## monoclinic Al$_7$BN$_8$ in #8, Au$_\text{B}$, ordered alloy, at the chemical-potential limit that minimizes the defect formation energy, μ_Au = 0 eV and μ_B = -1.72 eV referenced to the elements
r²SCAN with HSE06 band edges results
remark: the host itself is unstable; the chemical potentials are unsure; not converged with the cell's size; not checked against measurements
formation energy at the VBM for charge state +2: 2.15 eV
formation energy at the VBM for charge state -1: 5.16 eV
formation energy at the VBM for charge state -2: 7.70 eV
midgap formation energy: 2.62 eV

## amorphous In-Zn oxide (In:Zn = 1:2), In atom (bonded to 5 O; 3.11 Å from the defect) at interstitial H (charge -1; as a hydroxyl; nearest metals Zn at 2.5 Å, In at 2.8 Å, Zn at 2.9 Å, Zn at 3.1 Å and In at 3.1 Å)
r2SCAN meta-GGA results
remark: such values missed their lab check, which had only other elements; a learned potential made the glass; it may ionize in a larger cell; metals trap two of the electrons, and in HSE06 such forms are almost never as stable as charge +1
C_Q(¹¹⁵In): 81 MHz
asymmetry η$_Q$ of the quadrupole coupling tensor: 0.54

## reaction MoCp2Cl2* + H* → MoCp2Cl* + HCl* on Mo(110) precovered with 11.4 H per nm², A = 1.75 nm²
rev-vdW-DF2 results
remark: this method missed its lab check on clean surfaces' barriers; an adsorbed state may be short-lived; a lower path, on which other bonds change too, may exist; only an estimate, as no saddle converged
E$_a$ relative to separately adsorbed reactants: 3.15 eV

## MgO, (Vac$_\text{O}$–Sc$_\text{Mg}$) defect complex, charge 0, spin 1/2, about C2v symmetry, nucleus: Mg with 5 O at 2.07 to 2.13 Å, 2.94 Å from the atom with the most spin, mean of 2 alike
r²SCAN on HSE06 geometries results
remark: the isotropic part lacks core polarization
isotropic HFCC of magnesium-25: 3.42 MHz
axial component b of the ²⁵Mg hyperfine tensor (A$_∥$ = A$_{iso}$ + 2b): 0.28 MHz

## amorphous Si2N2O with 1.7 NH2, 3.4 OH and 3.4 NH per nm², etch step (*NH)2(*O)Si(OH) + HCl(g) → (*NH)2(*O)SiCl + H2O(g) (HCl replacing OH), at the Si that starts bonded to O at 1.62, O at 1.66, N at 1.70 and N at 1.73 Å, whose 1.62 Å bond breaks, 1.18 nm² cell
rev-vdW-DF2//r²SCAN+rVV10 results
remark: r2SCAN+rVV10 missed its lab check on barriers; its edge-sharing tetrahedra may be unusually reactive; one patch of a glass that a learned potential made; one site of one small amorphous model; the surface is metastable, as it has a lower form
transition-state energy relative to the separated reactants: 0.79 eV
reverse activation energy relative to the adsorbed products: 1.00 eV

## ZrSi2 in Cmcm, C trapped at a vacancy of Si, the lowest of the inequivalent Si sites, C next to 2 Si, including the vacancy's formation, C taken from CH4 with release of H2, removed Si referred to the pure element
PBEsol on rescaled r²SCAN geometries results
remark: not checked against measurements
solution energy E$_{sol}$ excluding zero-point energy: 3.60 eV
ZPE-corrected solution energy (ZPE from r2SCAN): 3.01 eV

## amorphous indium gallium oxide with an atomic In:Ga ratio of 1:5, Ga atom (bonded to 4 O at 1.81 to 1.84 Å), non-defective cell, melt-quench realization 6
HSE06 on r²SCAN geometries results
remark: such values missed their lab check; a learned potential made the glass
⁷¹Ga NMR quadrupolar coupling parameter C_Q: -7.1 MHz

## porous carbon-doped oxide (SiCOH) with a methyl-to-silicon ratio of 2:3 (Si$_{27}$C$_{18}$O$_{45}$H$_{54}$ supercell), reaction Si-CH3 + HBr → Si-Br + CH4 of one molecule with one Si-CH3 bond, for one representative 1.84 Å Si–C bond, attacked Si coordinated by 3 O and 1 C, leaving C by 3 H and 1 Si, at 110°, 111° and 112° to the breaking bond
rev-vdW-DF2 on r²SCAN+rVV10 geometries results
remark: not checked against measurements; the glass is a bond-switching model
relative energy ΔE of the reactant complex (free gas + empty glass = 0): -0.39 eV

## amorphous SiOCN with 11 at.% H (Si$_{40}$O$_{40}$N$_{18}$C$_{10}$H$_{14}$ model), reaction Si-C + HCl → Si-Cl + H-C of one molecule with one Si-C bond, typical bond, 1.88 Å, Si bonded to 2 O, 1 N, 1 C, leaving C to 4 Si at 105°, 111° and 122° from the bond
rev-vdW-DF2 on r²SCAN+rVV10 geometries results
remark: not checked against measurements; the glass is a bond-switching model
relative energy ΔE of the reactant complex (free gas + empty glass = 0): -0.43 eV

## β-Si$_3$N$_4$ in #176, (C$_\text{Si}$–B$_\text{Si}$) defect complex, spin magnetic moments of 1 and 0 μB in charge states 0 and -1, respectively, metastable in charge state 0
r²SCAN + one-dimensional multiphonon theory with HSE06 coupling results
remark: the pair isn't bound at some charges; from an extrapolated curve; near or past the s-wave limit, so it only shows fast capture; such values missed their lab check badly, and real capture can be far faster
hole trapping cross-section at 300 K, direct multiphonon mechanism, trap charge -1 before capture: 2.5e-13 cm²

## monoclinic ZrO$_2$ in #14, Mn$_\text{Zr}$, charge -2, spin 5/2, about C1 symmetry, nucleus: O with 3 Zr at 2.11 to 2.20 Å and 1 Mn at 2.23 Å, 2.23 Å from the atom with the most spin, mean of 2 alike
HSE06 hybrid DFT results
isotropic ¹⁷O HFCC: -5.93 MHz
anisotropic ¹⁷O hyperfine coupling constant b (A∥ = a + 2b): -0.92 MHz
oxygen-17 quadrupole coupling constant (QCC): -0.66 MHz
asymmetry of the EFG tensor: 0.48
atomic spin population (Voronoi partitioning): 0.035 electrons
s contribution to the site's PAW-sphere spin magnetisation: 0.003 electrons

## P migration toward the interior of Al$_3$Sc at its Al/Sc-terminated (111) facet, from the most stable adsorbed state of P to its most stable absorbed state at depth ≤ 2.15 Å, at 1.1 atoms/nm²
rev-vdW-DF2 results
remark: not checked against measurements; the saddle leads to a state with a displaced host atom
overall energy barrier without zero-point correction: 1.58 eV
barrier zero-point correction ΔZPE: -0.01 eV